First-principles data

formula; functional; remark; result
one palladium atom on an unsupported, defect-free monolayer of 1H-NbS2; r2SCAN+rVV10 on rev-vdW-DF2 geometries; "not checked against measurements; noisy, as this method makes the sheet falsely magnetic"; through-sheet diffusion barrier from where the atom lands 3.29 eV
one Bi atom on suspended single-layer 1H-WSe2 with a pair of neighbouring V_Se in the upper face; HSE06+rVV10 on r2SCAN+rVV10 geometries; not checked against measurements; "penetration barrier from above, relative to the landing site 6.86 eV; penetration barrier from below, relative to the landing site 3.69 eV"
single Rh adatom on suspended single-layer 1H-MoS2 containing one S vacancy in its upper face, at 6% biaxial tension; HSE06+rVV10 on r2SCAN+rVV10 geometries; "not checked against measurements; leaving the opening costs more"; "penetration barrier from above, relative to the landing site 0.91 eV; penetration barrier from below, relative to the landing site 0.92 eV"
Co adatom on a free-standing 1H-WS2 monolayer with a V_S2 column vacancy (top and bottom S of the same column missing); rev-vdW-DF2 on r2SCAN+rVV10 geometries; not checked against measurements; through-sheet diffusion barrier from where the atom lands 2.30 eV
lone rhodium atom on a free-standing one-layer 1T-TiS2 membrane with two S vacancies, one in each face and as near each other as possible; r2SCAN+rVV10; "not checked against measurements; the empty opening is metastable; a trap on the path costs more to leave; assumes that the spin changes freely"; through-sheet diffusion barrier from where the atom lands 0.47 eV
one Zn atom on free-standing monolayer 1H-MoS2 with one S vacancy in the upper face; HSE06+rVV10 on r2SCAN+rVV10 geometries; "not checked against measurements; assumes that the spin changes freely"; "penetration barrier from above, relative to the landing site 5.06 eV; penetration barrier from below, relative to the landing site 3.91 eV"
one Ru atom on free-standing graphene with a divacancy; r2SCAN+rVV10; "not checked against measurements; leaving the opening costs more"; through-sheet diffusion barrier from where the atom lands 1.41 eV
single Pt adatom on suspended single-layer 1H-MoS2 containing one S vacancy in its upper face, at 2% biaxial tension; RPBE on r2SCAN+rVV10 geometries; not checked against measurements; "penetration barrier from above, relative to the landing site 4.66 eV; penetration barrier from below, relative to the landing site 2.16 eV"
one W atom on free-standing monolayer 1H-MoS2 with Nb in place of one Mo; RPBE on r2SCAN+rVV10 geometries; "not checked against measurements; the path crosses beside the opening; a trap on the path costs more to leave; assumes that the spin changes freely"; through-sheet diffusion barrier from where the atom lands 1.61 eV
lone Au atom on a substrate-free pristine GaSe single layer; r2SCAN+rVV10; "not checked against measurements; may not be converged; a trap on the path costs more to leave"; through-sheet diffusion barrier from where the atom lands 0.86 eV
lone manganese adatom on suspended monolayer 1H-WSe2 with one oxygen dopant replacing an Se atom of the upper face; rev-vdW-DF2 on r2SCAN+rVV10 geometries; "not checked against measurements; assumes that the spin changes freely"; "penetration barrier from above, relative to the landing site 1.33 eV; penetration barrier from below, relative to the landing site 0.71 eV"
one Pt atom on a free-standing graphene membrane from which one C atom has been removed; r2SCAN+rVV10; "not checked against measurements; leaving the opening costs more"; through-sheet diffusion barrier from where the atom lands 3.18 eV
single Mo atom on suspended graphene with a hexavacancy (one C6 ring missing) whose 6 rim atoms are each saturated with one F; HSE06+rVV10 on r2SCAN+rVV10 geometries; "not checked against measurements; a trap on the path costs more to leave; the highest hop lies on one face, not in the crossing"; through-sheet diffusion barrier from where the atom lands 1.26 eV
single Li atom on unsupported 1H-phase MoS2 monolayer with a Mo vacancy and three of the S atoms bonded to it also missing, cut from the upper face; HSE06+rVV10 on r2SCAN+rVV10 geometries; "not checked against measurements; leaving the opening costs more"; "penetration barrier from above, relative to the landing site 0.23 eV; penetration barrier from below, relative to the landing site 0.27 eV"
one Sb atom on unsupported monolayer 1H-MoS2 with a 21.8° tilt boundary of pentagon-heptagon pairs, Mo-Mo bonded; r2SCAN+rVV10; "not checked against measurements; the saddle is unconfirmed"; through-sheet diffusion barrier from where the atom lands 2.36 eV
one K atom on free-standing pristine monolayer GaS; RPBE on r2SCAN+rVV10 geometries; not checked against measurements; through-sheet diffusion barrier from where the atom lands 4.43 eV
one W atom on free-standing graphene with a 21.8° tilt boundary of pentagons and heptagons; rev-vdW-DF2 on r2SCAN+rVV10 geometries; "not checked against measurements; assumes that the spin changes freely"; through-sheet diffusion barrier from where the atom lands 2.43 eV
one Al atom on free-standing monolayer h-BN with a 21.8° tilt boundary of pentagons and heptagons, with B-B bonds; HSE06+rVV10 on r2SCAN+rVV10 geometries; not checked against measurements; "penetration barrier from above, relative to the landing site 3.27 eV; penetration barrier from below, relative to the landing site 3.05 eV"
single Cd atom on suspended graphene with a one-ring pore (six C atoms removed) and O substituted at its 6 rim sites; RPBE on r2SCAN+rVV10 geometries; not checked against measurements; through-sheet diffusion barrier from where the atom lands 1.15 eV
one Au atom on free-standing graphene with a single C vacancy; HSE06+rVV10 on r2SCAN+rVV10 geometries; not checked against measurements; through-sheet diffusion barrier from where the atom lands 2.52 eV
one Hf atom on freestanding single-layer h-BN with an isolated N monovacancy; RPBE on r2SCAN+rVV10 geometries; "not checked against measurements; a trap on the path costs more to leave; from below, a trap on the path costs more to leave; the highest hop lies on one face, not in the crossing; leaving the opening costs more"; "penetration barrier from above, relative to the landing site 1.80 eV; penetration barrier from below, relative to the landing site 1.80 eV"
one Mn atom on free-standing pristine monolayer 1T-TiS2; rev-vdW-DF2 on r2SCAN+rVV10 geometries; not checked against measurements; through-sheet diffusion barrier from where the atom lands 1.98 eV
Re adatom on free-standing 1L 1H-MoS2 with a MoS6 nanopore (one Mo and all six S bonded to it absent); r2SCAN+rVV10; "not checked against measurements; the empty opening is metastable; a trap on the path costs more to leave; leaving the opening costs more"; through-sheet diffusion barrier from where the atom lands 0.43 eV
Sn adatom on a free-standing 1H-MoSe2 monolayer containing a single top-layer Se vacancy; RPBE on r2SCAN+rVV10 geometries; "not checked against measurements; assumes that the spin changes freely"; "penetration barrier from above, relative to the landing site 5.62 eV; penetration barrier from below, relative to the landing site 3.54 eV"
Cd adatom on a free-standing 1H-WS2 monolayer with a V_S2 column vacancy (top and bottom S of the same column missing); r2SCAN+rVV10; not checked against measurements; through-sheet diffusion barrier from where the atom lands 4.98 eV
single Sr atom on unsupported 1H-phase WS2 monolayer with one W atom removed; RPBE on r2SCAN+rVV10 geometries; "not checked against measurements; leaving the opening costs more"; through-sheet diffusion barrier from where the atom lands 1.38 eV
one Ag atom on free-standing graphene with a trivacancy; rev-vdW-DF2 on r2SCAN+rVV10 geometries; "not checked against measurements; a trap on the path costs more to leave; leaving the opening costs more"; through-sheet diffusion barrier from where the atom lands 0.04 eV
lone In atom on substrate-free pristine single-layer graphene; rev-vdW-DF2 on r2SCAN+rVV10 geometries; not checked against measurements; through-sheet diffusion barrier from where the atom lands 11.85 eV
Mg adatom on a free-standing 1H-MoSe2 monolayer containing a single top-layer Se vacancy; RPBE on r2SCAN+rVV10 geometries; "not checked against measurements; assumes that the spin changes freely"; "penetration barrier from above, relative to the landing site 4.19 eV; penetration barrier from below, relative to the landing site 3.07 eV"
one ruthenium atom on an unsupported, defect-free monolayer of 1H-NbS2; RPBE on rev-vdW-DF2 geometries; not checked against measurements; "through-sheet diffusion barrier from where the atom lands 1.96 eV; penetration barrier through the sheet from the most stable site 2.96 eV"
single Ag adatom on suspended single-layer 1H-MoS2 in which one vertical S pair is replaced by O; RPBE on r2SCAN+rVV10 geometries; not checked against measurements; through-sheet diffusion barrier from where the atom lands 6.53 eV
one Cu atom on free-standing monolayer h-BN with a single B vacancy, at 4% biaxial tension; rev-vdW-DF2 on r2SCAN+rVV10 geometries; "not checked against measurements; leaving the opening costs more"; through-sheet diffusion barrier from where the atom lands 0.32 eV